DFT results

[optB88-vdW] Nb3Pd2 [I4/mmm], neutral B interstitial, 25-atom cell, Pd-rich (remark: doubtful: it includes the strain energy of another functional's geometry): defect formation energy = 0.72 eV
[r2SCAN+D3(BJ)-ATM] ZnAg2AsS4 [I-4], neutral Zn vacancy (V_{Zn}), 32-atom cell, chemical potentials of the pure elements: defect formation energy = 1.07 eV
[DFT-PBEsol] Ni8Mo [I4/mmm], neutral H interstitial defect (H_{i}), 27-site supercell, μ_Mo at the Mo-rich limit: defect formation energy = -0.19 eV
[DFT-PBEsol] Sn3Pt12Ti [P4/mmm], neutral Sn-on-Pt antisite (Sn_{Pt}) (site 2 of 5), 32-atom cell, chemical potentials of the pure elements: defect formation energy = 2.49 eV
[DFT-HSE06] Cd2MgSeTe2 [Cm], neutral Te vacancy (V_{Te}) (site 2 of 4), 36-atom cell, chemical potentials of the pure elements: defect formation energy = 3.19 eV
[MACE-MPA-0 (machine-learned potential)] Cs3PS3 [R3m], neutral P-on-S antisite (P_{S}), 28-atom cell, chemical potentials of the pure elements: defect formation energy = 1.77 eV
[PET-OMat-S (machine-learned potential)] Hg3SSeTe [Imm2], neutral Hg vacancy (V_{Hg}) (next to 2 S and 2 Se), 30-atom cell, chemical potentials of the pure elements: defect formation energy = 1.61 eV
[r2SCAN-L] GaIn7P6Sb2 [Cm], neutral P vacancy (V_{P}) (site 4 of 4), 32-atom cell, chemical potentials of the pure elements (remark: doubtful: it includes the strain energy of another functional's geometry): defect formation energy = 2.42 eV
[DFT-r2SCAN] V2MoSi [P42/mmc], neutral Si-on-V antisite, 32-atom cell, from the pure elements: defect formation energy = 1.14 eV
[WC] Mg4CsAs3 [P4/mmm], neutral interstitial Cs (Cs_{i}), 32-atom cell, chemical potentials of the pure elements (remark: doubtful: it includes the strain energy of another functional's geometry): defect formation energy = 1.97 eV
[DFT (LDA)] K2P3 [Fddd], neutral interstitial K (K_{i}), 40-site supercell, μ_P at the P-rich limit (remark: doubtful: it includes the strain energy of another functional's geometry): defect formation energy = 1.55 eV
[DFT (LDA)] TiRhAl5 [P4/mmm], neutral Al vacancy (12-fold site), 28-atom cell, from the pure elements (remark: doubtful: it includes the strain energy of another functional's geometry): defect formation energy = 1.81 eV
[DFT-r2SCAN] BiMgRbCl6 [P312], neutral Li interstitial defect (Li_{i}), 27-atom cell, chemical potentials of the pure elements: defect formation energy = -0.87 eV
[DFT-PBEsol] In2CdGeO6 [R3], neutral Ne interstitial defect (Ne_{i}), 40-atom cell, chemical potentials of the pure elements: defect formation energy = 2.26 eV
[TM] Y3AuAl3Si2 [P31m], neutral Au-on-Y antisite, 54-atom cell, from the pure elements (remark: doubtful: it includes the strain energy of another functional's geometry): defect formation energy = 2.37 eV
[PET-OMAD-S (machine-learned potential)] Sn4Cu5Au [P1], neutral interstitial Cu (Cu_{i}), 30-atom cell, chemical potentials of the pure elements: defect formation energy = -0.16 eV
[vdW-DF3-opt1] paraelectric SbSI [Pnma], neutral interstitial Sb (Sb_{i}), 24-atom cell, chemical potentials of the pure elements (remark: doubtful: it includes the strain energy of another functional's geometry): defect formation energy = 2.48 eV
[HSE06+D3(BJ)] HgBr2 [P-3m1], neutral Cu interstitial defect (Cu_{i}), 27-site supercell, μ_Br at the Br-rich limit (remark: doubtful: it includes the strain energy of another functional's geometry): defect formation energy = 1.03 eV
[r2SCAN+SOC] Sn3IrCa [I4mm], neutral H interstitial defect (H_{i}), 25-atom cell, chemical potentials of the pure elements (remark: doubtful: it includes the strain energy of another functional's geometry): defect formation energy = -0.04 eV
[DFT-PBEsol] CaPdGa11 [P-1], neutral Ga vacancy (10-fold site), 26-atom cell, from the pure elements (remark: doubtful): defect formation energy = 0.03 eV
[DFT-r2SCAN] CsHF [C2/m], neutral F vacancy (V_{F}), 24-atom cell, chemical potentials of the pure elements: defect formation energy = 6.16 eV
[N12] PdNi3N [C2/m], neutral Ni vacancy (site 2 of 3), 30-atom cell, from the pure elements (remark: doubtful: it includes the strain energy of another functional's geometry): defect formation energy = 1.17 eV
[SevenNet-0 (machine-learned potential)] Co2RuZrB [P4/mmm], neutral Ru-on-Co antisite (Ru_{Co}), 30-atom cell, chemical potentials of the pure elements: defect formation energy = -0.25 eV
[optB88-vdW] TiTa2HfO8 [Cm], neutral O vacancy (V_{O}) (site 7 of 8), 36-atom cell, chemical potentials of the pure elements (remark: doubtful: it includes the strain energy of another functional's geometry): defect formation energy = 6.34 eV